Calculated properties

crystal & space group & system & method & result & observed \\
\hline
V2Nb7O9 & #123 & - & r2SCAN & enthalpy of formation -2.19 eV per atom & - \\
BeC2 & P6/mmm & - & r2SCAN & volume per atom 12.6 Å^3/atom & - \\
TiAl6Li3Cs5F30 & #8 & start: r²SCAN & G₀W₀@r²SCAN & lowest direct Eg^QP (G0W0 from r2SCAN) 10.04 eV; lowest direct bandgap relative to the fundamental bandgap (one-shot GW from r2SCAN) 0.00 eV & - \\
PtY2As2 & #72 & - & r2SCAN & rigidity modulus 40 GPa; Young's modulus E 106 GPa & - \\
Mo5B3 & #140 & - & r²SCAN+DMFT at 600 K with a fixed double counting & share of the density of states projected onto magnetic ions at the poorer gap edge in dynamical mean-field theory (0 if there is no gap or a wide band sets it) 0.00 % & - \\
Ag2PdMo & #11 & - & r2SCAN & density 10.66 g cm⁻³; energy above the lowest-energy combination of other phases 32 meV atom⁻¹; atomisation energy per atom 3.90 eV per atom; N(EF) 0.36 per eV per atom & - \\
lithium iodide & #194 & - & HSE06 & calculated band gap 5.25 eV & LiI (Fm-3m): band gap 5.9 eV \\
Mo4ZrU & #160 & - & r2SCAN & density 10.48 g cm⁻³; energy above the lowest-energy combination of other phases 244 meV atom⁻¹; atomisation energy per atom 5.43 eV per atom; N(EF) 1.11 per eV per atom & - \\